Simulation summary

With DFT (PBEsol), we obtain for Cs2KRbCa4Sb4 (space group I4mm, no. 107) (-1.5% [100] uniaxial strain, lateral dimensions fixed) a static dielectric constant ε0 of 11.9. With MS0, we obtain for orthorhombic MgSiN2 (space group Pna2_1, no. 33) (-0.8% biaxial strain parallel to (001)) an E_strained − E_unstrained of 2.079 meV per atom and an average in-plane normal stress (+ tensile, − compressive) of -3.533 GPa. Calculations on Ti2Pt2Ni2InAl (space group P-4m2) (at 6 GPa) with MACE-MPA-0 (machine-learned potential) (remark: without LO-TO splitting) yield a top zone-centre optical mode of 340 1/cm. Calculations on ZnHgWO4 (space group Cc, no. 9) with hybrid DFT (HSE06) yield an E_f of -1.58 eV atom⁻¹.